Compound  Symmetry  Case  observed  Theory  Formation energy [eV per atom]
Ga<sub>3</sub>BiN<sub>4</sub>  Pmm2, orthorhombic  -  -  PBEsol+D3(BJ)  -0.1
CrFBr<sub>2</sub>  Immm, orthorhombic  -  -  rev-vdW-DF2  -1.6
Li2PbGeS3Se  Cmc21  Cm order with 39% unlike pairs  -  PBEsol  -0.8
In<sub>4</sub>CdAl<sub>3</sub>La<sub>4</sub>Mg<sub>4</sub>  P-43m, cubic  -  -  PET-OMat-S (machine-learned potential)  -0.3
CuKS  Cmcm, orthorhombic  -  -  PET-MAD-S 1.6 (machine-learned potential)  -0.9
HNiO<sub>2</sub>  Pmn2<sub>1</sub>, orthorhombic  -  HNiO2 (phase not stated): formation enthalpy = -391.2 kJ/mol (298 K)  RPA@r²SCAN  -0.9
ordered Hf<sub>0.25</sub>Zr<sub>0.75</sub>S<sub>2</sub>  P-4m2, tetragonal  -  -  MACE-MPA-0+D3(BJ) (machine-learned potential)  -1.5
Pd<sub>3</sub>CoSr<sub>2</sub>Ge<sub>4</sub>  P-4m2, tetragonal  -  -  PBEsol  -0.6
ordered Mg<sub>0.5</sub>Zn<sub>0.5</sub>Te<sub>0.25</sub>S<sub>0.75</sub>  Cm, monoclinic  -  -  HSE06  -1.1
Sc<sub>2</sub>Mg<sub>2</sub>S<sub>3</sub>Te<sub>2</sub>  P-3m1, trigonal  -  -  r²SCAN+D3(BJ)  -1.4
PdTe  F-43m, cubic  -  PdTe (kotulskite, P63/mmc): formation enthalpy = -37.7 kJ/mol (298.15 K)  rSCAN  -0.2
Pd<sub>3</sub>Pt<sub>2</sub>CoMn<sub>2</sub>  Amm2, orthorhombic  -  -  PET-OMat-S (machine-learned potential)  -0.2